PBE predicts that SbOF in P21/m has a crystal density of 5.18 g/cm3, an energy above the lowest-energy combination of other phases of 92 meV/atom and a cohesive energy (E_coh) of 4.01 eV per atom.
r2SCAN+rVV10 gives NbZn in R-3m, no. 166 a mean atomic volume of 15.5 Å³ per atom.
optB86b-vdW predicts that Si2O2NF in Cc, no. 9 has a calculated band gap E_g of an isolated single layer of 5.52 eV.
r2SCAN+rVV10 gives CsHg4Cl5 in P4/nmm, no. 129 a crystal density of 6.39 g/cm3, an energy above the lowest-energy combination of other phases of 79 meV/atom and a cohesive energy (E_coh) of 2.01 eV per atom.